DFT results

1. hydroxylated monoclinic HfO2(-111), with 2.3 terminal OH and 2.3 bridging OH per nm², Hf atom (bonded to 4 O, and to 2 O of the surface) of intact adsorbed Hf(OMe)4, coverage 0.76 per nm²: r2SCAN ΔSCF on r2SCAN+rVV10 geometries (remark: its lab check passed, but had no case like this; its calibration, in a metal, may not carry over; a bond of the surface opens; less sure for a transition metal in a compound) Hf 4f7/2 BE (vs. E_vac of the adsorbate-free surface, one-point calibration to experiment) 21.43 eV
2. (101)-oriented α-cristobalite SiO2 with a single-silanol surface concentration of 4.9 × 10¹⁴ cm⁻², Hf atom (in C2H7HfO3; bonded to 3 O, and to 2 O of the surface) of the adsorbed product of the step O-Hf(OMe)3* + H2O → O-Hf(OH)(OMe)2* + MeOH (earlier: Hf(OMe)4 monomer binds at O-H and loses OMe as MeOH), surface coverage 0.61 nm⁻²: r2SCAN ΔSCF on r2SCAN+rVV10 geometries (remark: its lab check passed, but had no case like this; its calibration, in a metal, may not carry over; the product may have lower forms; less sure for a transition metal in a compound) Hf 4f7/2 BE (vs. E_vac of the adsorbate-free surface, one-point calibration to experiment) 22.40 eV